When a neutral indium-site vacancy (site 4 of 4) in In4P3As in No. 156 (32-atom cell, from the pure elements) is calculated with LDA (remark: doubtful: it includes the strain energy of another functional's geometry), the formation energy is 4.09 eV.
When Y substituting for La in LaRu2AlO6 in Pmn21 (1 in 4) is calculated with PBEsol, the energy of substitution is -0.24 eV.
We ran mBEEF on Co substituting for Zr in AlB2-type ZrB2 in P6/mmm (1 in 8) (remark: doubtful: it includes the strain energy of another functional's geometry) and found that its energy of substitution is 4.29 eV.
When the CrN2 (11-20) surface in No. 187 (9.4 Å film) is calculated with PBEsol, the work function is 3.49 eV.
We ran HSE06 on a substitutional bismuth impurity at the cadmium site (site 4 of 5) in Cd5HgTe6 in No. 1 (1 in 10) (remark: doubtful: this method may have relaxed the cell to another structure than the given one) and found that its energy of substitution is 2.43 eV.
When the IrB (100) surface in No. 62 (11.5 Å film) is calculated with r2SCAN (remark: doubtful: it includes the strain energy of another functional's geometry), the γ_surf is 1.04 J/m^2.
We ran sX-LDA on the Ga3AlP3Sb (11-20) surface in No. 160 (6.0 Å film) and found that its electron affinity (EA) is 5.01 eV.
When neutral antisite palladium on the hafnium sublattice in HfPd4In3 in No. 139 (32-atom cell, from the pure elements) is calculated with PET-OMAD-S (machine-learned potential), the formation energy is 0.96 eV.
We ran r²SCAN+D3(BJ) on Ta2Nb2MoSe10 in No. 160 and found that its lattice parameter a is 3.425 Å and its unit-cell parameter c is 95.98 Å.
We ran SevenNet-0 (machine-learned potential) on a substitutional magnesium impurity at the sodium site (site 1 of 2) in Na2TlSbI6 in No. 146 (1 in 8) and found that its energy of substitution is 0.09 eV.
When a substitutional lead impurity at the indium site (site 2 of 2) in Sc3In2AlN6 in No. 38 (25% Pb) is calculated with r2SCAN, the calculated widest DOS gap near the Fermi level EF is 1.080 eV and the calculated highest occupied to lowest unoccupied eigenvalue gap is 0.000 eV.
When Li10CuAgO8 in No. 12 is calculated with mBJ (remark: doubtful), the harmonic average of the effective mass of holes over crystal directions is 6.223 m_e.
We ran PBEsol on the Ti3B4 (100) surface in No. 71 (6.0 Å film) and found that its N(E) within ~0.2 eV of EF is 0.575 states/eV per atom.
We ran PBEsol on the cubic Cs2HfBr6 (111) surface (12.4 Å film) and found that its electron affinity (EA) is 2.96 eV.
When Ge6TeSe5 in No. 8 is calculated with rev-vdW-DF2 (remark: doubtful), the electron band mass is 0.27 m_e.
When TiZr2TaSe8 in No. 12 is calculated with HSE12s, the N(E) within ~0.4 eV of EF is 0.278 states/eV per atom.